{"formula": "amorphous InGaZnO4 with a low mass density of 5.24 g cm⁻³", "case": "Ga atom (neighbours O at 1.81, 1.85, 1.86 and 1.87 Å; nearest metal Zn at 2.99 Å; 2.36 Å from the defect) at interstitial H (charge +1; as a hydroxyl; nearest metals Ga at 2.4 Å, Zn at 2.4 Å, In at 3.1 Å, Ga at 3.3 Å and Ga at 3.3 Å)", "xc": "LAK ΔSCF on r2SCAN geometries", "remark": "not checked against measurements; a learned potential made the glass; without the cell's charged background, about 0.2 eV higher per unit of positive charge", "Ga 2p XPS binding energy shift vs. the mean over Ga atoms in the defect-free film [eV]": -0.04}